Computed values

compound, method, computed widest gap in the density of states around E_F [eV], computed HOMO-LUMO gap [eV], experimental value
chalcopyrite CuAlS2, SOGGA, 1.700, 1.700, band gap = 3.4 eV
zinc-blende MgS, GW (G0W0@PBEsol), 4.835, 4.835, -